Computed values

r²SCAN run on ordered inverse spinel SnZn₂O₄ in P4₁22, #91, Ba-on-Sn substitution (Ba_Sn) finished: distance from the Ba atom to its nearest neighbour, O (charge +3) = 2.49 Å, displacement of the Ba atom from the lattice site (charge +3) = 1.13 Å, distance from the Ba atom to its nearest neighbour, O (charge +1) = 2.37 Å, displacement of the Ba atom from the lattice site (charge +1) = 1.58 Å, distance from the Ba atom to its nearest neighbour, O (charge -1) = 2.35 Å, displacement of the Ba atom from the lattice site (charge -1) = 0.51 Å
DD-RSH-CAM run on bixbyite In2O3 in Ia-3, Ba on In's site, on the 8a site with 6 O neighbours at a mean 2.18 Å (remark: this charge state isn't settled) finished: distance from the Ba atom to its nearest neighbour, O (charge +3) = 2.41 Å, displacement of the Ba atom from the lattice site (charge +3) = 1.00 Å